DFT results

Within the Boltzmann equation for a metal (on r²SCAN's electron-phonon coupling, with PBEsol's spin-orbit correction), TaMg2N2 (P63/mmc, No. 194) (spin-orbit: if heavy) is found to have an intrinsic (phonon-limited) resistivity ρ at room temperature of 17.04 uOhm cm, a phonon-limited resistivity at room temperature along the most conductive direction (r2SCAN, with any spin-orbit correction) of 11.44 uOhm cm, a maximum-to-minimum directional resistivity ratio from r2SCAN with any spin-orbit coupling correction of 71.54, a r2SCAN electron mean free path at room temperature, including any spin-orbit correction of 12.7 nm, a r2SCAN Drude scattering time τ of electrons at room temperature, including any SOC correction of 15.6 fs and an electrical resistivity of a square nanowire 8 nm wide at room temperature (r2SCAN, with any SOC correction) of 20.3 uOhm cm. As measured, CrSi2 (P6222) has a smallest direct gap of 0.67 eV (optical absorption). Within r2SCAN meta-GGA, C40 CrSi2 is found to have a calculated direct gap Eg^dir of 0.79 eV. the MoNb4Hf(12-32) surface (P-3m1, No. 164) was studied in r2SCAN meta-GGA, where its specific surface energy equals 2.42 J/m2. Within r2SCAN meta-GGA, LiAl3Si6 (Cmmm) is found to have a ρ_calc of 2.42 g/cm^3, an energy relative to competing phases of 120 meV atom⁻¹, a cohesive energy Ec of 3.99 eV/atom and a total DOS at the Fermi energy of 0.18 per eV per atom. Within Boltzmann equation in r²SCAN+rVV10, Ga4ZnHg3Cs4Te12 (C2/c, No. 15) (temperature: 300) is found to have an average κL at room temperature (BTE, r2SCAN) of 0.34 W/m·K, a r2SCAN BTE phonon thermal conductivity κph in the direction of poorest heat conduction at room temperature of 0.22 W/m·K, a lattice thermal conductivity anisotropy ratio κ_max/κ_min at room temperature (BTE, r2SCAN) of 1.99, an average frequency-normalised phonon broadening at room temperature from r2SCAN including dispersion interactions of 4.2 % and a relative coherence contribution to the lattice thermal conductivity at room temperature (dispersion-corrected r2SCAN) of 38 %. Within r2SCAN meta-GGA, TiGe2O6 (P42/mnm) (temperature: 300, grain: 20) is found to have a LTC in the direction of easiest heat flow at room temperature from the phonon Boltzmann equation at the r2SCAN level of 20.36 W/m·K, a lattice contribution to the thermal conductivity at room temperature (directional average, single isotope per element, r2SCAN + BTE) of 17.77 W/m·K, a four-phonon contribution to the total scattering rate of heat-carrying phonons at room temperature (BTE, r2SCAN) of 4.1 %, a phonon MFP at 50% of cumulative κL at room temperature from the Boltzmann transport equation with r2SCAN of 47.8 nm, a κ_lat along the a axis at room temperature from the phonon Boltzmann equation in r2SCAN of 15.86 W/m·K and a lattice contribution to the thermal conductivity along b at room temperature (Boltzmann transport, r2SCAN meta-GGA) of 15.86 W/m·K. W2SmNaO8 (I-4, No. 82) was studied in r²SCAN+rVV10, where its modulus of rigidity equals 36 GPa and its Young's modulus (Y) equals 95 GPa. Within r2SCAN meta-GGA, α-Zr5Si4 is found to have a Drude plasma frequency calculated with r2SCAN of 2.25 eV, a 300 K resistivity of 8-nm-wide square nanowires calculated with the r²SCAN functional of 95.2 uOhm cm, a Ziman resistivity ρe-ph at T = 77 K (r²SCAN) of 10.00 uOhm cm, a Drude momentum relaxation time at room temperature calculated with r²SCAN of 11.7 fs, a temperature coefficient of the phonon-limited resistivity at room temperature in r2SCAN of 0.384 % per K and a resistivity anisotropy ρ_max/ρ_min (r2SCAN) of 2.21. BiMnGeO5 (Pbam) was studied in r²SCAN+U, where its ρ_calc equals 7.27 g/cm^3. DySb3Se6 (P21/m, No. 11) was studied in r²SCAN+rVV10, where its V/N equals 26.9 A^3/atom. Within r2SCAN meta-GGA, Cu3BSe4 (I-42m) is found to have a calculated Eg of 0.00 eV. PdSr2O3 (Immm, No. 71) was studied in HSE06 hybrid DFT, where its calculated Eg equals 2.05 eV. Within r²SCAN+rVV10, TlCu3In6SiTe13 (P1) is found to have a LTC in the direction of easiest heat flow at room temperature from the phonon Boltzmann equation at the r2SCAN level of 0.77 W/m·K. Within r2SCAN meta-GGA, Bi2La3Te (Immm, No. 71) is found to have a ρ_calc of 7.39 g/cm^3, an energy relative to competing phases of -1 meV atom⁻¹, a cohesive energy Ec of 4.62 eV/atom and a total DOS at the Fermi energy of 0.37 per eV per atom. AlZn2Rh3 (Cmmm, No. 65) was studied in r2SCAN meta-GGA, where its V/N equals 13.2 A^3/atom. In the lab, SeO2 (downeyite, P42/mbc) shows a density of 4.15 g/cm³. gamma-SeO2 was studied in r²SCAN+rVV10, where its ρ_calc equals 4.42 g/cm^3, its energy relative to competing phases equals -193 meV atom⁻¹ and its cohesive energy Ec equals 3.55 eV/atom. Within Boltzmann equation in PET-MAD, on a structure that the potential relaxed and DFT didn't, Bi2CaBa2 (Cmc21, No. 36) (temperature: 300) is found to have a relative coherence contribution to the lattice thermal conductivity at room temperature (BTE, machine-learned potential) of 6.43 %, a 4ph share of the total scattering rate of heat-carrying phonons at room temperature (phonon BTE with an ML potential) of 9.3 %, a phonon MFP at 50% of cumulative κL at room temperature from the Boltzmann transport equation with an MLIP of 19.1 nm, a 300 K lattice thermal conductivity (LTC) along a from the Peierls–Boltzmann equation using a machine-learned potential of 1.26 W/m·K, a phononic thermal conductivity κph parallel to the crystallographic b axis at room temperature from the BTE with a machine learning potential (MLP) of 0.84 W/m·K and a lattice thermal conductivity along the c axis at room temperature (BTE, MLIP) of 0.93 W/m·K. Within r²SCAN with independent particles and r²SCANh's gap, at long wavelengths, In4ZnMgGe2N8 (Pm, No. 6) (gap: own, wavelength: 589, thickness: 500) is found to have a static refractive index in the independent-particle approximation of 2.37 and a zero-frequency birefringence at the independent-particle level of 0.027. MoGaO3 (P63/mmc, No. 194) was studied in r²SCAN+U, where its modulus of rigidity equals 79 GPa and its Young's modulus (Y) equals 210 GPa. Within r2SCAN meta-GGA, WLi2SiN4 (I-4, No. 82) is found to have a heat of formation of -0.95 eV/atom. Hg2SnSe4 (P212121) was studied in r²SCAN+rVV10, where its heat of formation equals -0.29 eV/atom. Within r2SCAN meta-GGA, the scheelite-type TcRbO4(112) surface is found to have a specific surface energy of 0.19 J/m2. Within perturbation theory (r²SCAN), In16O17 (Cm) (temperature: 900, bands: hse06, carriers: electrons, doping: 19) is found to have an ion-clamped dielectric constant passed to AMSET of 5.0. As measured, Si3N4 (P63/m) has a thermal conductivity of 180 W/(m K) (β, along c, individual grain in sintered ceramic, thermoreflectance microscopy). Within HSE06 hybrid DFT, β-Si3N4 (temperature: 300) is found to have a lattice part of the thermal conductivity parallel to c at room temperature (Boltzmann transport theory, HSE06 hybrid DFT) of 317.00 W/m·K. V2O3F (Cmcm, No. 63) was studied in Boltzmann equation in the hybrid HSE06, where its relative weight of the Wigner coherence term in κ_lat at room temperature (BTE with the HSE06 hybrid functional) equals 3.54 % and its mean relative phonon linewidth at room temperature (HSE06) equals 1.0 %. Cs2TiSnW2O16As2 (P1, No. 1) was studied in DD-r²SCANH with spin-orbit coupling, where its calculated Eg equals 6.57 eV. Within r²SCAN+rVV10, CuSrPF (P4/mmm, No. 123) is found to have a bulk modulus B of 80 GPa. Within DFT (PBEsol), the MgSi11C11(11-21) surface (P3m1, No. 156) (remark: may be polar) is found to have a specific surface energy of 3.07 J/m2. Within HSE06+D3, LiAlP2S6 (P-31c) is found to have a heat of formation of -0.76 eV/atom. MgH2 (P-31m) (temperature: 300) was studied in r2SCAN meta-GGA, where its lattice thermal conductivity κL in the c direction at room temperature from the phonon BTE with the r2SCAN functional equals 19.77 W/m·K and its lattice thermal conductivity enhancement on isotopic purification at room temperature (r2SCAN) equals 12.4 %. Within r2SCAN meta-GGA, CoMoB (Pnma, No. 62) is found to have a bulk modulus B of 329 GPa. The (010) surface of AgCd3 (Pmmn) was studied in r2SCAN meta-GGA, where its electron work function equals 4.31 eV.